Calculations on an excess fluorine atom in a-TaN (in one cell, at the most stable site, with nearby atoms Ta 2.16, Ta 2.25, Ta 2.39, N 2.44, N 2.47 Å away) with DFT-r2SCAN (remark: a learned potential made the glass) yield a Bader charge on F of -0.78 e, an approximate partial atomic volume of fluorine of -1.0 Å^3 and a maximum host-atom displacement d_max (found for nitrogen) of 0.33 angstrom. With PBE0-D3(BJ)/SMD//B3LYP-D4, we obtain for Ge–H bond rupture by H2O attack on the Ge model cluster Ge(GeH3)2F–H in liquid water (3 additional explicit water molecules, pure water, associative mechanism) (remark: this method missed its lab check; the change with temperature is unreliable; ωB97M-V's barriers for Ge and SiGe are far above those from measured etch rates) a log10(k_Eyring/s⁻¹) per bond at 80 °C in pure water of -7.3 and a log10(k_Eyring/s⁻¹) per bond at 160 °C in pure water of -5.2. With r2SCAN-D4//ωB97X-D3(BJ), we obtain for the gas-phase dissociation InH(NMe3) → In(NMe3) + H (remark: not checked against measurements) a BDE at 0 K of 2.55 eV. Calculations on an O atom (bonded to 2 Ga and 1 Zn; 2.97 Å from the defect) at an O vacancy (charge 0; the missing O was bonded to 1 Ga and 3 Zn; nearest metals Zn at 2.1 Å, Zn at 2.1 Å, Zn at 2.5 Å, Ga at 2.6 Å and Ga at 3.1 Å) in amorphous In-Ga-Zn oxide (In:Ga:Zn = 1:3:6) with DFT-r2SCAN (remark: not checked against measurements; a learned potential made the glass; with the core hole its sign may differ) yield an initial-state O 1s core-level shift (CLS) from the mean O binding energy in the defect-free film of -0.58 eV and an initial-state O 1s core-level binding energy shift relative to the same atom in the defect-free structure of -0.50 eV. Calculations on the dissociation of gas-phase RhO(OH)2⁺ into Rh(OH)2⁺ and O with ωB97M-V//ωB97X-D3(BJ) (remark: not checked against measurements; unsure, as CCSD(T) disagrees; a ground state's spin is unsure) yield a fragmentation energy at 0 K of 2.49 eV. With DFT-r2SCAN, we obtain for a Zn atom (bonded to 4 O; 3.31 Å from the defect) at an O vacancy holding one H (charge -1; as H on metal; the missing O was bonded to 2 In, 1 Ga and 1 Zn; nearest metals In at 2.1 Å, Ga at 2.1 Å, Zn at 2.2 Å, In at 2.3 Å and Zn at 3.3 Å) in amorphous InGaZnO4 (remark: not checked against measurements; a learned potential made the glass; it may ionize in a larger cell; metals trap two of the electrons, and in HSE06 such forms are almost never as stable as charge +1; without the cell's charged background, about 0.2 eV higher per unit of positive charge; with the core hole its sign may differ) an initial-state Zn 1s core-level shift (CLS) from the mean Zn binding energy in the defect-free film of -0.21 eV and an initial-state Zn 1s core-level binding energy shift relative to the same atom in the defect-free structure of -0.12 eV. With r2SCAN-D4//ωB97X-D3(BJ), we obtain for the gas-phase DEA channel RhF2(OH) + e⁻ → RhF2 + OH⁻ (remark: not checked against measurements) a thermochemical threshold Eth(0 K) of 0.88 eV. Calculations on monoclinic (P21/c) HfO2 with Ca on 3.12% of the cation sites and compensating vacancies on 1.56% of the O sites (clamped to the polar phase's (001) plane at -2% biaxial strain, in its own lowest orientation, one quasi-random Hf31CaO63 cell) with HSE06 on r2SCAN+rVV10 geometries (remark: not checked against measurements) yield a calculated energy gap (counting any defect levels) of 5.43 eV. Calculations on the aqueous-phase deprotonation step [Co(C4H4O6)(H2O)3] → [Co(C4H3O6)(H2O)3]⁻ + H⁺ (ligand, in any protonation state: L-tartrate) with r2SCAN-D4/SMD//B3LYP-D4 with no outer waters and a literature proton hydration energy (remark: the same calculation in ωB97M-V/SMD missed its lab check; the method's mean absolute error on like measurements is 4.0 log units) yield an acid dissociation constant (pKa) at 25 °C of 10.7. Calculations on Heusler Pd2HfAl (No. 225) with DFT-r2SCAN (remark: the lattice has imaginary phonons at 295 K in one or more functionals) yield an a-axis lattice constant of 6.3861 angstrom. As measured, it has a = 6.376 Å (L2_1 Heusler, polycrystal, powder XRD). Calculations on the etch step *TiCl2 + *Cl → TiCl3(g) (the Ti is an adatom, and takes Cl from the terrace) on Ti(0001) with 5.1 Cl/nm² on the terrace (simulation cell with a 1.19 nm² cross-section parallel to the surface) with transition-state theory on RPBE//r2SCAN+rVV10 (remark: not checked against measurements; a higher saddle may lie on the way; its electronic state is in doubt; r2SCAN+rVV10's magnetism here may be an artefact; the products lie above the transition state) yield a log10 of the rate constant of the barrier-crossing step at 25 °C, with k in s⁻¹ of 7.9, a log10 of the rate constant of the barrier-crossing step at 250 °C, with k in s⁻¹ of 10.0 and a log10 of the rate constant of the barrier-crossing step at 600 °C, with k in s⁻¹ of 11.1. With LC-ωPBE-D3(BJ)/SMD//B3LYP-D4, we obtain for the aqueous cleavage of the Sn-O bond of Sn(CH3)(OH)2-OSn(OH)2CH3 (a cluster model of a tin-oxo resist) by acetic acid (3 additional explicit water molecules, 1 M etchant, pathway in which the metal first binds the incoming group) (remark: this method missed its lab check; the change with temperature is unreliable; rough, as its top isn't a saddle; the metal has fewer neighbors than in many solids, so may react far more easily than its film; the metal may hold too few waters; ωB97M-V's barriers on metals are below measured ones; forms with a further bridge, which can be much lower, were left out) a log10 of the pseudo-first-order Eyring rate constant per bond in s⁻¹ at 80 °C and 1 mol/L etchant of 9.7. Calculations on the elementary step *CH2CH → *C2H2 + *H on tetragonal-phase MoSi2(110) with mixed Mo/Si termination with r2SCAN+rVV10//rev-vdW-DF2 (remark: the same calculation in rev-vdW-DF2 missed its lab check) yield an activation energy from the adsorbed reactant of 0.23 eV. Calculations on interstitial Na (Na_i) in beta-gallium oxide (No. 12) with r2SCAN with HSE06 band edges (remark: a lower state may be missing) yield a maximum stable charge state of 1 e and a q_min (lowest stable charge state) of 0.00 e. With HSE06-D3(BJ)//r2SCAN+rVV10, we obtain for the reaction O-[C8H11O2Si]* + Hf(NMe2)4 → O-Hf(NMe2)3* + [C8H11O2Si]NMe2* (Hf(NMe2)4 = tetrakis(dimethylamido)hafnium) at a full inhibitor layer of trimethoxy(phenyl)silane (bound by SiPh(OMe)3 + H* → SiC8H11O2* + CH4O; 2.5 per nm²), less one molecule per cell, on OH-terminated amorphous HfO2 (6.7 OH nm⁻²) (cell footprint 1.19 nm²) (remark: not checked against measurements; one patch of a glass that a learned potential made; the reference layer relaxed to a lower form) an E(adsorbed products) − E(separated reactants) of 0.17 eV. With scalar-relativistic CCSD(T), we obtain for the palladium–hafnium neutral-atom pair in isolation (lowest-lying state found, measured from the free-atom dissociation limit) (remark: not checked against measurements; lacks spin-orbit coupling, which matters here) an interaction energy at a separation of 2 Å of -2.019 eV and an interaction energy at a separation of 2.2 Å of -2.881 eV. With ωB97X-D3(BJ), we obtain for gaseous Ca(O2CH)2⁺ (doublet, rearranged, cation of: bis(formato)calcium) a Ca-O distance (min.) of 2.200 angstrom. Calculations on the reaction RhH(PF3)4* → RhH(PF3)3* + PF3* on Si-terminated MnP-type RhSi(011) (axes b < a < c) precovered with 5.1 I per nm² (1.58 nm² of surface per periodic cell) with RPBE//rev-vdW-DF2 (remark: the layer rearranges into a higher form than its reference, and a lower one may exist; the search may have missed a lower arrangement of the layer; the reactant is unbound in this method, so this means little) yield an activation energy from the adsorbed reactant of 2.43 eV. Calculations on the PF(a) → F(a) + P(a) dissociation step on the Al-terminated RuAl(100) facet with optB88-vdW//rev-vdW-DF2 (remark: not checked against measurements) yield a reaction energy at infinite separation of the adsorbed species of -2.29 eV. Calculations on the vacancy-F pair (V_Si–F_O) in disilicon dinitride oxide (No. 36) (charge -1, spin 1, about C1 symmetry, nucleus: N with 2 Si at 1.64 to 1.65 Å, 3.1 Å from the atom with the most spin) with r2SCAN on HSE06 geometries yield an e²Qq/h (¹⁴N) of -1.91 MHz and a spin density integrated over the atom's Voronoi cell of 0.200 electrons. With scalar-relativistic r2SCAN, we obtain for the argon–lead neutral-atom pair in isolation (lowest-energy electronic state found) an E_HOMO at R = 2.2 Å of -3.76 eV, an E_HOMO at R = 2.4 Å of -3.85 eV, an E_HOMO at R = 2.6 Å of -3.93 eV, an E_HOMO at R = 2.8 Å of -4.00 eV and an E_HOMO at R = 3 Å of -4.06 eV. With PBE0-D3(BJ), we obtain for the gas-phase reaction Mo(EtCp)(CO)2(NO) → Mo(EtCp)(CO)(NO) + CO (remark: this method missed its lab check) a BDE at 298 K of 227.5 kJ/mol and an entropy of reaction, ΔS_rxn (T = 298 K, P = 1 bar) of 152 J/(mol K). Calculations on the Σ41 (540)[001] symmetric tilt grain boundary in fcc Ir with DFT-r2SCAN yield a minimum Ir-Ir distance of 2.39 angstrom. With HSE06 ΔSCF on r2SCAN+rVV10 geometries, we obtain for a C atom (in C2H4O; bonded to 3 H and C) of reacted MeCHO (turned into C2H6NO (with NH2 from the slab, on Si)) on NH2/NH-terminated β-Si3N4(0001) with 6.0 NH2 nm⁻² and 6.0 NH nm⁻² (adsorption density 0.67 nm⁻²) (remark: its lab check passed, but had no case like this; other products may be lower) a C 1s core-level binding energy (CLBE, from the surface's pre-adsorption vacuum level, aligned to one measured peak) of 289.09 eV. Calculations on the reaction Hf(NMe2)4 → C8H23HfN4* + H* (by C-H scission; Hf(NMe2)4 = tetrakis(dimethylamido)hafnium) at a full inhibitor layer of hexafluoroacetylacetone (enol) (bound by Hhfac → C5HO2F6* + ½ H2; 2.5 per nm²), less one molecule per cell, on clean (0001) surface of ruthenium (cell footprint 1.57 nm²) with optB88-vdW//r2SCAN+rVV10 (remark: not checked against measurements) yield an energy of the transition state with respect to the separated reactants of -1.49 eV, an activation energy Ea referenced to the adsorbed state of 0.21 eV, an ETS(inhibited) − ETS(uninhibited), each at its best site of 1.23 eV and an E(adsorbed products) − E(separated reactants) of -2.04 eV. With optB88-vdW//rev-vdW-DF2, we obtain for tau-Ni23B6 (remark: not checked against measurements) a ΔGf(200 °C), harmonic approximation of -0.183 eV atom⁻¹, a ΔGf(300 °C), harmonic approximation of -0.185 eV atom⁻¹ and a ΔGf(400 °C), harmonic approximation of -0.187 eV atom⁻¹. Calculations on the gas-phase silylation reaction WF6 + Si2H6 → W(SiH3)F5 + SiH3F with PBE0-D3(BJ)//ωB97X-D3(BJ) (remark: not checked against measurements) yield an activation enthalpy ΔH‡ at 298 K for the singlet pathway from isolated reactants of 189.8 kJ/mol. With DFT-HSE06, we obtain for P on Si's site next to interstitial H in alpha-quartz SiO2 (P3221) (charge -1, spin 1/2, about C1 symmetry, nucleus: O with 1 Si at 1.59 Å and 1 P at 1.77 Å, 1.77 Å from the atom with the most spin) (remark: this charge is never the stable one) a Np↑ − Np↓ in the atom's PAW sphere of 0.066 electrons. Calculations on gaseous WOI (name: iodooxotungsten) with ωB97M-V//ωB97X-D3(BJ) (remark: not checked against measurements; probably a little low, as the bonds to iodine come out too short) yield an electron affinity at the fixed neutral geometry of 1.89 eV. Calculations on a ferroelectric Pca2_1 Hf0.5Zr0.5O2(111) film sandwiched between Ru(0001) electrodes under short-circuit conditions (6 cation planes thick, ordered alloy, hcp Ru strained to fit the film, abrupt single-domain model, polarization counted from cubic fluorite, with 1/2 H added for each outermost cation at its top interface, at the bottom electrode) with PBEsol on r2SCAN+rVV10 geometries (remark: the same calculation in r2SCAN+rVV10 missed its lab check; includes any change in the interface's bonding) yield an electron barrier change ΔΦn upon polarization switching (away from the electrode minus toward it) of -0.17 eV. Calculations on the O-O pair (O_C–O_C) in 4H-silicon carbide (4H polytype, charge -1, spin 1/2, on the hexagonal site of C and the hexagonal site of C, about C1 symmetry, nucleus: Si with 1 O at 1.86 Å and 3 C at 1.92 to 1.94 Å, with the most spin) with PBEsol on HSE06 geometries (remark: the isotropic part lacks core polarization) yield an isotropic HFCC of ²⁹Si of -207 MHz and a ²⁹Si anisotropic HFCC A_aniso (A∥ = A_iso + 2A_aniso) of -19.8 MHz. With B2GP-PLYP-D3(BJ)//ωB97X-D3(BJ), we obtain for the gas-phase dissociative ionization e⁻ + Se(NHMe)2 → Se(NHMe)⁺ + NHMe + 2 e⁻ (remark: not checked against measurements) a thermochemical threshold Eth(0 K) of 10.08 eV.